DFT results

LAK on r2SCAN geometries predicts that an In atom (bonded to 5 O at 2.02 to 2.32 Å) in amorphous InGaZnO4 generated with a cooling rate of 270 K/ps (defect-free, quenched sample 6) (remark: such values missed their lab check, which had only other elements; a learned potential made the glass) has a QCC C_Q for In-115 of 215 MHz.